We ran r2SCAN on Ti₄Ru₃ (No. 148) and found that its shear modulus is 99 GPa and its Young's modulus is 257 GPa. We ran r2SCAN on the (010) surface plane of Hf₂(CN₂)N₂ (No. 71) and found that its surface energy is 0.91 J/m². We ran r2SCAN+rVV10 on Mg14SnTe16 (Cm) and found that its shear modulus is 13 GPa and its Young's modulus is 33 GPa. We ran HSE06 on stishovite (SiO2) (P42/mnm) and found that its formation energy is -2.75 eV per atom. Experiment gives it a formation enthalpy of -874.4 kJ/mol (stishovite, 298 K). When GdZr₇O₁₅F (No. 1) is calculated with r2SCAN, the bulk modulus is 162 GPa. We ran HSE06 on Bi₂O₂Te (bismuth oxytelluride) (No. 164) and found that its theoretical least direct gap is 1.79 eV, its theoretical band gap with spin-orbit coupling is 0.51 eV, its density is 9.19 g/cm³ and its energy above competing phases is 121 meV/atom. We ran r2SCAN on the (321) surface plane of ScAg₃Hg₄ (No. 229) and found that its surface energy is 0.62 J/m². We ran r2SCAN on the (111) surface of Pt2B (Pnnm) and found that its surface energy is 1.65 J/m². When TaW₄C₅ (No. 38) is calculated with r2SCAN, the bulk modulus is 382 GPa. When CF₂ (polytetrafluoroethylene) (No. 62) is calculated with HSE06, the theoretical band gap is 6.92 eV. We ran r2SCAN on NaCaOF (No. 123) and found that its bulk modulus is 86 GPa. We ran r2SCAN on PbBiAl₂O₅F (No. 84) and found that its net magnetic moment is 0.00 μB per atom. We ran HSE06 on Ga₃SeS₂ (No. 63) and found that its theoretical band gap is 2.81 eV. When SrCrO4 (I41/a) is calculated with HSE06, the theoretical band gap is 3.85 eV. As measured, SrCrO4 (P21/c) has a band gap of 2.44 eV. We ran PBEsol on CuMo₂N₃ (No. 187) (compare: mixture) and found that its volume in PBEsol is 10.49 Å³ per atom and its formation energy in PBEsol is -0.453 eV per atom. When the (100) surface of Tl4SiCS6 (P-1) is calculated with r2SCAN+rVV10, the surface energy is 0.21 J/m².